r²SCAN+rVV10 run on RbK4Cl5 [Pmmm] finished: heat of formation = -2.2 eV/atom